First-principles data

Sr2Gd2O5 (space group P-3m1, #164)
functional: r2SCAN
maximum local magnetic moment: 6.83 μ_B
J_s: 0.00 T
energy of the lowest non-ferromagnetic order relative to the ferromagnetic state: -5 meV per magnetic atom

CuAuCrO5 (space group I4/mmm, #139)
functional: r²SCAN+U
maximum local magnetic moment: 0.81 μ_B
J_s: 0.00 T